DFT results

PET-OMAD-S (machine-learned potential) predicts that the (0001) surface of YGa3 [R-3m] (9.2 Å film) has an E_surf of 0.9 J/m2.

M06-SX gives PdSi3P2 [P1] a calculated maximum gap around the Fermi energy of 0.378 eV and a calculated occupied-unoccupied gap of 0.378 eV.

r2SCAN predicts that the (010) surface of InGa3PAs3 [P1] (8.1 Å film) has a calculated direct gap Eg,dir of 1.651 eV.

HSE06 gives Si replacing C in orthorhombic Mo2BC [Cmcm, no. 63] (1 out of 8) a density of states within about 0.4 eV of the Fermi energy of 0.286 states/eV per atom.

r2SCAN predicts that hexagonal Ca2Mg2CuP3 [P6_3/mmc, no. 194] has a calculated maximum gap around the Fermi energy of 0.751 eV and a calculated occupied-unoccupied gap of 0.751 eV.

PBEsol gives a neutral O vacancy (next to 1 Sn and 1 Ti) in Ba3Ti2SnO9 [P-3m1] (30-atom cell, from the pure elements) a ΔEf of 3.9 eV.

PBEsol predicts that Pt replacing Ni in tetragonal NiGa5 [I4/mcm, no. 140] (1 out of 4) (remark: doubtful) has a density of states within about 0.4 eV of the Fermi energy of 0.244 states/eV per atom.

r²SCAN+D3(BJ) gives a neutral native Li interstitial in tetragonal LiOH [P4/nmm, no. 129] (48-atom supercell, referenced to the pure elements) a ΔEf of 0.9 eV.

PBEsol predicts that triclinic Pt4Cu5Al [P-1, no. 2] has a θD from the mean sound velocity of 307.3 K.

vdW-DF-cx predicts that a neutral In vacancy in tetragonal IrInO4 [I4_1md, no. 109] (periodic cell with 24 atoms) has a density of states within about 0.4 eV of the Fermi energy of 0.609 states/eV per atom.

PBEsol gives a neutral Pt interstitial in Zr6PtGe2 [P31m] (27-atom cell) a density of states within about 0.4 eV of the Fermi energy of 0.879 states/eV per atom.

PET-OMat-S (machine-learned potential) predicts that the (0 0 1) surface of orthorhombic LaNiGe2 [Pnma, no. 62] (film thickness 10.5 Å) has an E_surf of 1.0 J/m2.